- Na2SrSnTe4 (I-42m): DFT-PBEsol calculated direct band gap 0.246 eV
- ScRbGeCl₆ (P312), -2.25% equibiaxial strain in (101̄0): GW (G0W0 from PBE) calculated direct band gap 5.767 eV
- AgLaO₂ (P6₃/mmc): DFT-HSE06 calculated direct band gap 4.316 eV
- Al7As2Sb5 (R3m), +2% uniaxial strain along [11-20]: DFT-HSE06 calculated direct band gap 0.980 eV, strain energy per atom 3.071 meV/atom, uniaxial stress (tension positive) 1.778 GPa
- beta-ZrBaF₆, -1.5% equibiaxial strain in (001): optB86b-vdW calculated direct band gap 6.654 eV
- KHCl₂ (I4/mcm), keeping the KHBr₂ lattice: DFT-HSE06 calculated direct band gap 6.394 eV
- Zn₂MgSe₃ (Imm2): HISS calculated direct band gap 3.222 eV
- KNbO3 (Amm2), -0.8% biaxial strain in the (010) plane: DFT-HSE06 calculated direct band gap 4.415 eV
- SnAg₂MgS₄ (P4̄2m): DFT (LDA) calculated direct band gap 0.344 eV
- AgKO₂ (C2/c): MS1 calculated direct band gap 2.117 eV
- Al₂ScN₃ (P6̄m2), uniaxial strain ε = -0.75% along [11̄00]: WC calculated direct band gap 2.612 eV
- CdLuCsBr₆ (P312): DD-r2SCANH calculated direct band gap 6.426 eV
- CuFr₅O₂Po (P4/mmm), uniaxial strain ε = +0.5% along [110]: DFT-HSE06 calculated direct band gap 1.311 eV
- ordered Rb₀.₇₅Na₀.₂₅I₂ (Cm): DFT-HSE06 calculated direct band gap 1.974 eV
- BaZnO2 (P3121): HISS calculated direct band gap 4.791 eV
- ZnCu2SiS4 (Pmn21): DD-r2SCANH calculated direct band gap 2.770 eV [observed: smallest direct gap = 3.32 eV (wurtz-stannite, 300 K)]